DFT results

AlH3(N(CH3)3)(a) → AlH3(a) + N(CH3)3(a) over Ru (0001) at a Cl precoverage of 5.9 per nm², 1.02 nm² cell; harmonic transition-state theory on RPBE//rev-vdW-DF2 (remark: the barrier may be too high, as the path starts above the reactants' lowest state; may be too fast, as any rise to the separated fragments isn't counted); log10(kf/s⁻¹) at 200 °C: -2.5; log10(kf/s⁻¹) at 300 °C: 0.3; log10(kf/s⁻¹) at 400 °C: 2.3; decadic logarithm of the reactive sticking coefficient at 300 °C in the absence of blocking by the layer: -0.2